Simulation summary

Calculations on neutral tungsten on the tellurium site (site 1 of 3) in SeTe3W2 in P-3m1, trigonal (48-atom supercell, referenced to the pure elements) with hybrid DFT (HSE06) (remark: doubtful: it includes the strain energy of another functional's geometry) yield an E_form of 5.18 eV. Calculations on the (001) surface of Na3Ca2BiO6 in Fddd (10.0 Å film) with hybrid DFT (HSE06) yield a theoretical E_g (direct) of 3.155 eV. Calculations on GaAl3As2SbP in Pm with DFT (r2SCAN) yield a crystallographic density D_x of 3.972 g/cm³, a mean nearest-neighbor separation of 2.444 angstrom, a unit-cell edge length a of 5.734 angstrom, a cell parameter along the b axis of 4.062 angstrom, a c-axis lattice parameter of 8.134 angstrom and a lattice parameter β (conventional cell) of 90.11 degrees. Calculations on Ge substituting for Sn (site 1 of 3) in Sn3Si11C2 in P3m1 (1 in 9) with HSEsol yield a density of states N(E) averaged over approximately E_F ± 0.4 eV of 0.057 states/eV per atom. Calculations on iodine substituting for selenium in a sheet of Bi2S2Se (1 out of 7) with DFT (r2SCAN) yield a unit-cell edge length a of 4.116 angstrom, a thickness d from the bottommost to the topmost atom of 6.800 angstrom, a doped-site bond distance d_avg, averaged over the 6 nearest neighbours of 3.301 angstrom and a per-atom area change ΔA/A_0 of 1.880 %. With DFT (PBEsol), we obtain for Cr substituting for Fe in hcp Fe in P63/mmc (1 in 36) (remark: doubtful) a density of states N(E) averaged over approximately E_F ± 0.4 eV of 1.234 states/eV per atom, a spin polarisation in the vicinity of the Fermi level of 0.20 % and a maximum spin magnetic moment on a single atom of 0.628 μ_B. With MACE-MPA-0+D3(BJ) (machine-learned potential), we obtain for a neutral Ga vacancy (site 2 of 8) in Ga8TeSe6S in P3m1 (48-atom cell, from the pure elements) an E_form of 2.09 eV. With r²SCAN+rVV10, we obtain for Bi substituting for Te (next to 3 As) in Sn2As2Te5 in P-3m1 (1 in 20) a unit-cell edge length a of 4.221 angstrom, a c-axis lattice parameter of 17.19 angstrom, a doped-site bond distance d_avg, averaged over the 3 nearest neighbours of 2.894 angstrom and an atomic volume change ΔΩ/Ω_0 of -0.728 %. Calculations on aluminum substituting for gallium in Ga2Te5 in I4/m, tetragonal (1 out of 16) with PET-OMat-S (machine-learned potential) yield a ΔE_sub of -0.29 eV. With hybrid DFT (HSE06), we obtain for Bi3CsMg4 in P4/mmm, tetragonal a theoretical largest energy gap near the Fermi level of 1.161 eV and a theoretical electronic gap between occupied and empty levels of 1.161 eV. Calculations on As substituting for C in CN in Pnnm (1 in 16) with DFT (PBEsol) yield a ΔE_sub of 7.12 eV. With hybrid DFT (HSE06), we obtain for neutral platinum on the aluminum site in AgAlPdPt in P4mm, tetragonal (32-site supercell) a density of states N(E) averaged over approximately E_F ± 0.4 eV of 0.218 states/eV per atom. With PBEsol+DMFT, we obtain for Cu3Au-type MnPt3 a largest long-lived d-shell local moment in the paramagnetic state of 3.901 μ_B and a largest instantaneous d-electron local moment of 4.016 μ_B. Calculations on the (10-10) surface plane of AsS2Y3 in P-3m1, trigonal (10.2 Å thick layer) with r²SCAN+rVV10 yield a surface energy σ of 1.41 J/m2. With rev-vdW-DF2, we obtain for a sheet of Hf3SnSe6Te2 in Cm (2 layers) a density of states N(E) averaged over approximately E_F ± 0.2 eV of 0.185 states/eV per atom. In the lab, bulk Au0.5Pt0.5 (alloy) shows a band gap of 0 eV (metallic, no gap). Calculations on the (10-10) surface plane of AuPt in P6_3/mmc, hexagonal (9.7 Å thick layer) with DFT (PBEsol) yield a theoretical band gap of 0.00 eV. With hybrid DFT (HSE06), we obtain for MnNi5 in P-62m, hexagonal a net magnetic moment μ of 1.29 μB/atom. With DFT (PBEsol), we obtain for neutral indium on the aluminum site in Al2Ga2InN5 in Imm2, orthorhombic (30-site supercell) a theoretical largest energy gap near the Fermi level of 1.592 eV and a theoretical electronic gap between occupied and empty levels of 1.592 eV. Calculations on the (100) surface of Fe7Ir in I4/mmm (4.0 Å film) with DFT (r2SCAN) yield a vacuum work function of 4.74 eV. Calculations on a neutral vacancy on the aluminum sublattice in Al2CuNb in P4/mmm, tetragonal (32-site supercell) with DFT (r2SCAN) yield a density of states N(E) averaged over approximately E_F ± 0.4 eV of 0.336 states/eV per atom. Calculations on gersdorffite-Pca21 (AsNiS) with BEEF-vdW yield a density of states N(E) averaged over approximately E_F ± 0.4 eV of 0.547 states/eV per atom. With DFT (r2SCAN), we obtain for Sr2Pd3InGe4 in C222 a density of states N(E) averaged over approximately E_F ± 0.4 eV of 0.404 states/eV per atom. With DFT (PBEsol), we obtain for gallium substituting for tin in Ca4PSn in P4/mmm, tetragonal (1 out of 4) a density of states N(E) averaged over approximately E_F ± 0.4 eV of 0.397 states/eV per atom. Calculations on the (100) surface of CaY2O2 in I4/mmm (9.7 Å film) with DFT (r2SCAN) yield a surface energy σ of 0.82 J/m2. With hybrid DFT (HSE06), we obtain for Nb substituting for Cr in CrN2 in P63/mmc (1 in 18) a theoretical largest energy gap near the Fermi level of 0.512 eV and a theoretical electronic gap between occupied and empty levels of 0.000 eV. Calculations on indium substituting for mercury (4-fold site) in Cs5Hg19 in I4/m, tetragonal (1 out of 19) with r²SCAN+SOC yield a density of states N(E) averaged over approximately E_F ± 0.4 eV of 0.443 states/eV per atom. With DFT (r2SCAN), we obtain for the (110) surface plane of Fe2ScV in P4/mmm, tetragonal (8.2 Å thick layer) (remark: doubtful: a missing or small moment may come from starting with too little spin, or none) a surface energy σ of 2.31 J/m2. Calculations on the (010) surface plane of BNi2 in Pnma, orthorhombic (9.6 Å thick layer) with optB86b-vdW (remark: doubtful: it includes the strain energy of another functional's geometry) yield a surface energy σ of 2.63 J/m2. Calculations on ScZn2Zr in P4/mmm, tetragonal with PET-OMAD-S (machine-learned potential) (remark: without LO-TO splitting) yield a top zone-centre optical mode of 209 cm^-1. Calculations on the (101) surface of VW4Si3 in I4/mcm (10.7 Å film) with HSE12s yield a theoretical band gap of 0.00 eV. Calculations on the (110) surface plane of AlFeMnW in F-43m, cubic (6.2 Å thick layer) with SOGGA (remark: doubtful: it includes the strain energy of another functional's geometry) yield a surface energy σ of 3.22 J/m2. With DFT (r2SCAN), we obtain for the (11-20) surface of SrBeAsH in P3m1 (7.9 Å film) a surface energy σ of 0.81 J/m2.